DFT results

1. Al3 As2 Cu1 Te2 in P4̄m2, #115: hybrid DFT (HSE06) HSE06 Fermi surface complexity factor for electrons 3.5, effective mass m* of electrons along the axis of smallest mass from the HSE06 hybrid functional 0.28 mₑ, minimum vertical separation between the two lowest conduction bands near the CBM (HSE06) 0.29 eV, assured n-type complexity factor calculated with the HSE06 hybrid functional 3.5, assured m*_DOS,e (HSE06) 0.96 mₑ, smallest HSE06 direct gap between the first and second conduction bands near the band edge (up to 5 eV) 0.29 eV
2. Cu1 Ga1 Te4 Zn2 in I4̄2m, #121: r2SCAN+rVV10, an upper bound polar well depth 0.0 meV per atom, polarization switching barrier 0.0 meV per atom
3. O6 Sc1 V2 in Cm, #8: r2SCAN+U with independent particles and r2SCAN+U's gap polarization anisotropy of the absorption onset 0.06 eV, IPA optical dielectric constant 5.40, α(589 nm) 4.08 per μm, theoretical maximum solar cell efficiency for a film 30 nm thick 2.34 %
4. LuCo3Be2 in P6/mmm, (21-31) surface: DFT-PBEsol surface energy σ 2.60 J/m^2